DFT results

[GGA-PBEsol] interstitial F at the metastable form of the coincidence interface of Si-terminated NiSi2(111) with N-terminated TiN(111), one solute per 0.88 nm² of interface, lattice-matched at 7:12 surface cells with a 10.9° twist, mismatch strain of -2.8% and -2.8% taken up by TiN (remark: the same calculation in r2SCAN missed its lab check; an idealized interface, with no sites tried inside the TiN; the clean interface may be only metastable; the fracture surfaces are metastable; the conductor would break within itself first): Rice-Wang change in work of separation per solute atom, solute on the NiSi2 fracture surface (negative if embrittling) = -2.29 eV
[GGA-PBEsol] Ta at the Ir/SiO2 coincidence phase boundary, (111) plane of Ir against the O-terminated (0001) plane of α-quartz SiO2, one solute per 0.83 nm² of interface, lattice-matched at 13:4 surface cells with a 13.9° twist, mismatch strain of -0.4% and -0.4% taken up by SiO2 (remark: the same calculation in r2SCAN missed its lab check; an idealized interface, with no sites tried inside the SiO2; the partner has distorted; may depend strongly on the coverage; the fracture surfaces are metastable; the bare oxygen-rich face may have a lower form): Rice-Wang change in cleavage work per impurity atom (negative when embrittling), impurity left on the Ir side of the cleaved interface = 1.48 eV
[GGA-PBEsol] Nb located at the Σ7 (0001) twist grain boundary of hcp Ru, areal solute density 1/1.33 nm⁻² (remark: only its sign in r2SCAN was checked against measurements): Rice-Wang embrittlement energy per solute atom, signed negative for embrittlers and positive for cohesion enhancers, solute at its lowest-energy site on either fracture surface = -0.21 eV
[GGA-PBEsol] Si at the coincidence-site interface formed by joining Cu(111) to Ti(0001), 0.66 nm² of interface per solute atom, supercell with 4:3 surface cells, rotation angle 30°, in-plane strains in Ti of -0.6% and -0.6% (remark: the same calculation in r2SCAN missed its lab check; an idealized interface, with no sites tried inside the Ti; the conductor would break within itself first): Rice-Wang change in cleavage work per impurity atom (negative when embrittling), impurity left on the Ti side of the cleaved interface = 0.44 eV
[GGA-PBEsol] Y at the coincidence-site interface formed by joining Cu(111) to Ru(0001), 0.72 nm² of interface per solute atom, supercell with 13:12 surface cells, rotation angle 16.1°, in-plane strains in Ru of -2.7% and -2.7% (remark: the same calculation in r2SCAN missed its lab check; an idealized interface, with no sites tried inside the Ru; the conductor would break within itself first): Rice-Wang change in cleavage work per impurity atom (negative when embrittling), impurity left on the Ru side of the cleaved interface = -1.36 eV
[r²SCAN] F at the Σ5 (310)[001] symmetric tilt grain boundary in fcc Al, one solute atom per 1.01 nm² (remark: only its sign was checked against measurements): solute-induced change in the work of separation per solute atom in the Rice-Wang model, solute staying where cleavage leaves it (negative = embrittling) = -1.17 eV, ΔW_sep (solute at its as-cleaved surface site) = -0.19 J/m²
[RPBE] Cr at the Σ3 (110) twist grain boundary in bcc Mo, one solute atom per 0.84 nm² (remark: only its sign in r2SCAN was checked against measurements): Rice-Wang embrittlement energy per solute atom, signed negative for embrittlers and positive for cohesion enhancers, solute at its lowest-energy site on either fracture surface = 0.04 eV
[r²SCAN] P substituting for Si at the coincidence interface of Si-terminated CoSi2(111) with Si-terminated 3C-SiC(111), one solute atom per 1.10 nm², matched at 9:13 surface cells, rotated by 13.9°, SiC strained by 1.5% and 1.5% (remark: this method missed its lab check; an idealized interface, with no sites tried inside the SiC): Rice-Wang change in work of separation per solute atom, solute on the CoSi2 fracture surface (negative if embrittling) = -0.22 eV, change in work of separation per unit area, solute on the CoSi2 fracture surface = -0.03 J/m²
[GGA-PBEsol] Cu substituting for Ru at the Σ5 (210)[001] symmetric tilt grain boundary in CsCl-type RuAl, one solute atom per 1.19 nm² (remark: not checked against measurements): Rice-Wang embrittlement energy per solute atom, signed negative for embrittlers and positive for cohesion enhancers, solute at its lowest-energy site on either fracture surface = -0.60 eV
[RPBE] B interstitial at the Σ3 (111)[1-10] symmetric tilt grain boundary in CsCl-type NiAl, areal solute density 1/0.57 nm⁻² (remark: not checked against measurements; the fracture surfaces are metastable): solute-induced change in the work of separation per solute atom in the Rice-Wang model, solute staying where cleavage leaves it (negative = embrittling) = -0.94 eV
[RPBE] C at the Σ3 (112)[1-10] symmetric tilt grain boundary of bcc W, areal solute density 1/0.74 nm⁻² (remark: only its sign in r2SCAN was checked against measurements): Rice-Wang embrittlement energy per solute atom, signed negative for embrittlers and positive for cohesion enhancers, solute at its lowest-energy site on either fracture surface = -0.34 eV
[GGA-PBEsol] interstitial F at the Σ5 (310)[001] symmetric tilt grain boundary in rock-salt TiN, areal solute density 1/0.57 nm⁻² (remark: not checked against measurements): Rice-Wang embrittlement energy per solute atom, signed negative for embrittlers and positive for cohesion enhancers, solute at its lowest-energy site on either fracture surface = -2.49 eV
[RPBE] Ni substituting for W at the (112)[1-10] symmetric tilt grain boundary in C11b WSi2, one solute atom per 0.82 nm² (remark: not checked against measurements): Rice-Wang embrittlement energy per solute atom, signed negative for embrittlers and positive for cohesion enhancers, solute at its lowest-energy site on either fracture surface = -1.53 eV
[r²SCAN] Ta substituting for Si at the Σ5 (310)[001] symmetric tilt grain boundary in fluorite NiSi2, one solute atom per 0.92 nm² (remark: not checked against measurements; may depend strongly on the coverage; the fracture surfaces are metastable; the cut leaves faces that lie above the crystal's plain ones): Rice-Wang embrittlement energy per solute atom, signed negative for embrittlers and positive for cohesion enhancers, solute at its lowest-energy site on either fracture surface = 0.97 eV, areal change in separation energy caused by the solute, for the most favorable site on either fracture surface = 0.17 J/m², free-surface segregation energy from its most stable form, off the lattice sites beside an empty Si site, in bulk NiSi2 (negative if bound) (solute at its most stable site on either fracture surface) = -0.18 eV
[r²SCAN] Ta at the coincidence-site interface formed by joining Mo(110) to Ti(0001), 1.05 nm² of interface per solute atom, supercell with 15:14 surface cells, rotation angle 0.4°, in-plane strains in Ti of 1.4% and -0.6% (remark: this method missed its lab check; an idealized interface, with no sites tried inside the Ti; the partner has distorted; the host has moments that may be an artifact): Rice-Wang change in cleavage work per impurity atom (negative when embrittling), impurity left on the Mo side of the cleaved interface = -0.10 eV, change in ideal work of separation per area, solute remaining on the Mo surface = -0.02 J/m²
[RPBE] In impurity at the Σ9 (114)[1-10] symmetric tilt grain boundary in face-centered cubic Cu, areal solute density 1/1.08 nm⁻² (remark: only its sign in r2SCAN was checked against measurements): Rice-Wang embrittlement energy per solute atom, signed negative for embrittlers and positive for cohesion enhancers, solute at its lowest-energy site on either fracture surface = -0.59 eV
[r²SCAN] Zn at the coincidence interface of Ru(0001) with TiN(001), one solute atom per 1.01 nm², matched at 16:11 surface cells, rotated by 4.3°, TiN strained by 3.1% and -0.2% (remark: this method missed its lab check; an idealized interface, with no sites tried inside the TiN): Rice-Wang change in cleavage work per impurity atom (negative when embrittling), impurity left on the Ru side of the cleaved interface = -0.24 eV, change in ideal work of separation per area, solute remaining on the Ru surface = -0.04 J/m²
[r²SCAN] titanium on W sites in the tetragonal WSi2(110) / Ta-terminated WC-type TaN(0001) coincidence interface, one solute per 0.71 nm² of interface, lattice-matched at 4:9 surface cells with a 0.2° twist, mismatch strain of 3.1% and 2.3% taken up by TaN (remark: this method missed its lab check; an idealized interface, with no sites tried inside the TaN; the host has moments that may be an artifact; the conductor would break within itself first): Rice-Wang change in work of separation per solute atom, solute on the TaN fracture surface (negative if embrittling) = 1.08 eV, change in work of separation per unit area, solute on the TaN fracture surface = 0.24 J/m²
[RPBE] Ta substitution for Cu at the (112)[1-10] symmetric tilt GB in CuAl2 (θ phase), areal solute density 1/0.83 nm⁻² (remark: not checked against measurements; may depend strongly on the coverage; the fracture surfaces are metastable): Rice-Wang embrittlement energy per solute atom, signed negative for embrittlers and positive for cohesion enhancers, solute at its lowest-energy site on either fracture surface = 0.34 eV
[r²SCAN] atom of copper replacing ruthenium at the coincidence interface joining the (110) face of RuAl to the (0001) face of titanium, 1.26 nm² of interface per solute atom, supercell with 10:18 surface cells, rotation angle 5.3°, in-plane strains in Ti of -2.2% and -4.2% (remark: this method missed its lab check; an idealized interface, with no sites tried inside the Ti; the conductor would break within itself first): Rice-Wang change in work of separation per solute atom, solute on the RuAl fracture surface (negative if embrittling) = -0.61 eV, change in work of separation per unit area, solute on the RuAl fracture surface = -0.08 J/m²
[RPBE] Ni at the coincidence interface of Rh(111) with bcc Ta(110), one solute atom per 0.75 nm², matched at 6:5 surface cells, rotated by 19.5°, Ta strained by -0.4% and -2.4% (remark: the same calculation in r2SCAN missed its lab check; an idealized interface, with no sites tried inside the Ta; the conductor would break within itself first): Rice-Wang change in cleavage work per impurity atom (negative when embrittling), impurity left on the Rh side of the cleaved interface = 0.01 eV
[GGA-PBEsol] Fe-segregated Mo(001)/TiN(001) coincidence interface, one solute per 0.79 nm² of interface, lattice-matched at 8:9 surface cells with a 45° twist, mismatch strain of -0.7% and -0.7% taken up by TiN (remark: the same calculation in r2SCAN missed its lab check; an idealized interface, with no sites tried inside the TiN): Rice-Wang change in work of separation per solute atom, solute on the TiN fracture surface (negative if embrittling) = 4.24 eV
[RPBE] Cl replacing Al at the coincidence interface of IrAl(110) with O-terminated α-quartz SiO2(0001), one solute per 1.27 nm² of interface, lattice-matched at 10:6 surface cells with a 0° twist, mismatch strain of 1.4% and -0.6% taken up by SiO2 (remark: the same calculation in r2SCAN missed its lab check; an idealized interface, with no sites tried inside the SiO2; the partner has distorted; a lower, rearranged form isn't counted; the conductor would break within itself first; the fracture surfaces are metastable; the bare oxygen-rich face may have a lower form): Rice-Wang change in work of separation per solute atom, solute on the IrAl fracture surface (negative if embrittling) = -3.25 eV
[r²SCAN] Au at the coincidence interface of Cu(111) with cubic (3C) SiC(111) terminated by Si, one solute per 0.72 nm² of interface, lattice-matched at 13:9 surface cells with a 13.9° twist, mismatch strain of -1.4% and -1.4% taken up by SiC (remark: this method missed its lab check; an idealized interface, with no sites tried inside the SiC; the conductor would break within itself first; includes a transfer of charge that parted faces wouldn't have): Rice-Wang change in work of separation per solute atom, solute on the SiC fracture surface (negative if embrittling) = -0.14 eV, change in work of separation per unit area, solute on the SiC fracture surface = -0.03 J/m²
[RPBE] C interstitial at the coincidence-lattice interface between Si-terminated CoSi2(111) and Ru(0001), 0.86 nm² of interface per solute atom, supercell with 7:13 surface cells, rotation angle 5.2°, in-plane strains in Ru of 2% and 2% (remark: the same calculation in r2SCAN missed its lab check; an idealized interface, with no sites tried inside the Ru; it's nearly two separate defects in one place; the conductor would break within itself first): Rice-Wang change in work of separation per solute atom, solute on the CoSi2 fracture surface (negative if embrittling) = 1.00 eV
[RPBE] Cr at the Σ11 (113)[1-10] symmetric tilt grain boundary of fcc Rh, areal solute density 1/0.84 nm⁻² (remark: only its sign in r2SCAN was checked against measurements): solute-induced change in the work of separation per solute atom in the Rice-Wang model, solute staying where cleavage leaves it (negative = embrittling) = 0.33 eV
[RPBE] Sb_Si substitutional defect at the coincidence-site interface of tetragonal-phase MoSi2(110) and N-terminated TiN(111), one solute per 0.71 nm² of interface, lattice-matched at 4:9 surface cells with a 0.1° twist, mismatch strain of 0.9% and 0.6% taken up by TiN (remark: the same calculation in r2SCAN missed its lab check; an idealized interface, with no sites tried inside the TiN; the fracture surfaces are metastable): Rice-Wang change in work of separation per solute atom, solute on the MoSi2 fracture surface (negative if embrittling) = -1.39 eV
[RPBE] Ga at the Cu(111)/TaN(0001) coincidence interface with N-terminated WC-type TaN, one solute per 0.66 nm² of interface, lattice-matched at 4:3 surface cells with a 30° twist, mismatch strain of -0.6% and -0.6% taken up by TaN (remark: the same calculation in r2SCAN missed its lab check; an idealized interface, with no sites tried inside the TaN; the fracture surfaces are metastable): Rice-Wang change in work of separation per solute atom, solute on the TaN fracture surface (negative if embrittling) = -0.22 eV
[GGA-PBEsol] Cr at the coincidence interface of Ir(111) with Ti-terminated TiN(111), one solute atom per 1.02 nm², matched at 16:13 surface cells, rotated by 13.9°, TiN strained by 0.8% and 0.8% (remark: the same calculation in r2SCAN missed its lab check; an idealized interface, with no sites tried inside the TiN; the conductor would break within itself first): Rice-Wang change in cleavage work per impurity atom (negative when embrittling), impurity left on the Ir side of the cleaved interface = -0.43 eV
[RPBE] Mn substituting for Al at the coincidence interface of IrAl(110) with Ta-terminated WC-type TaN(0001), one solute atom per 1.14 nm², matched at 9:16 surface cells, rotated by 5.9°, TaN strained by -0.4% and -4.2% (remark: the same calculation in r2SCAN missed its lab check; an idealized interface, with no sites tried inside the TaN; the conductor would break within itself first): Rice-Wang change in work of separation per solute atom, solute on the IrAl fracture surface (negative if embrittling) = 0.39 eV
[RPBE+D4] W substituting for Ti at the coincidence interface of C54 TiSi2(001) with two sheets of graphene, one solute per 0.59 nm², 1:4 surface-cell ratio, relative rotation 0.1°, graphene under -2.8% and -3.4% strain, lattice constants a < b < c (remark: the same calculation in r2SCAN missed its lab check; an idealized interface, with no sites tried inside the graphene; the fracture surfaces are metastable): Rice-Wang change in work of separation per solute atom, solute on the TiSi2 fracture surface (negative if embrittling) = -0.19 eV
[r²SCAN] Cr at the coincidence boundary between Ru (0001) and 3C-SiC (111) terminated by Si, one solute per 0.76 nm² of interface, lattice-matched at 4:3 surface cells with a 30° twist, mismatch strain of 1.4% and 1.4% taken up by SiC (remark: this method missed its lab check; an idealized interface, with no sites tried inside the SiC; includes a transfer of charge that parted faces wouldn't have): Rice-Wang change in work of separation per solute atom, solute on the SiC fracture surface (negative if embrittling) = 0.31 eV, change in work of separation per unit area, solute on the SiC fracture surface = 0.07 J/m²